Calculated properties

Task: estimate the HSE06 result for a •As≡Ga3 dangling bond with an added F, near the interface of HfO2 on GaAs(110) (d = 0.9 Å into GaAs, measured from interface 1 (HfO2 on the upper (110) face of GaAs)) (remark: one site in one model; one charge is only metastable; a lower structure may be missing; the passivant doesn't stay bonded at the defect; the defect moves or rebonds away from this site; this method missed its lab check).
Answer: -1/-2 CTL relative to the GaAs VBM -0.21 eV

Q: What does HSE06 give for a near-interface As vacancy at Al2O3 on As-terminated GaAs(001) (9.4 Å into the GaAs from interface 1, the upper As-terminated (001) face of GaAs against Al2O3, at a site bonded to 4 Ga) (remark: one site in one model; the defect moves or rebonds away from this site; not converged with the cell's size; this method missed its lab check)?
A: The -1/-3 CTL relative to the GaAs VBM is 0.96 eV, the Ec − E(-1/-3), GaAs is 0.29 eV, the defect level (-1/-3) above EV of a-Al2O3 is 4.88 eV and the thermodynamic transition level (-1/-3), energy below the conduction band minimum of amorphous Al2O3 is 0.56 eV.

Q: What does HISS give for a vacant As site close to the coherent, pseudomorphic In0.5Ga0.5P/GaAs(001) interface (7.7 Å from interface 1 on the GaAs side, site with 4 Ga neighbors) (remark: one site in one model; a metastable level in HSE06; the defect moves or rebonds away from this site; not converged with the cell's size; the same calculation in HSE06 missed its lab check)?
A: The -1/-2 CTL relative to the GaAs VBM is 1.25 eV and the -2/-3 CTL relative to the GaAs VBM is 0.81 eV.